Within HSE06, IrCuAl$_2$ (space group Cmme, no. 67) (-0.8% uniaxial strain along [010]) is found to have a calculated bandgap of 0.00 eV.
Within PBEsol, FeSbSe (space group P2$_1$/c, no. 14) (-2.4% biaxial strain in the (001) plane) is found to have a cell volume per atom of 16.8 Å³ per atom.